HSE06 on r2SCAN geometries gives an O atom (bonded to 1 In, 2 Ga and 1 Zn; 3.43 Å from the defect) at an O vacancy holding two H (charge 0; as two H on metals; the missing O was bonded to 3 Zn; nearest metals Zn at 1.6 Å, Zn at 2.1 Å, Zn at 2.3 Å, Zn at 3.1 Å and In at 3.7 Å) in amorphous phase of InGaZnO4 (270 K/ps quench) (remark: such values missed their lab check; a learned potential made the glass) a ¹⁷O NMR quadrupolar coupling parameter C_Q of -4.32 MHz.